Compound, Symmetry, Theory, Remark, Energy of formation [eV/atom]
CdMg2ZnS4, P3m1, SevenNet-l3i5 (machine-learned potential), -, -1.06
tetragonal TiNbSn2As2, "P4mm, No. 99", GGA-PBEsol, -, -0.25
monoclinic Co2In, "C2/m, No. 12", GGA-PBEsol, -, 0.20
orthorhombic ordered Ba0.5Sr0.5Sn2O3, "Amm2, No. 38", rSCAN, doubtful: it includes the strain energy of another functional's geometry, -2.00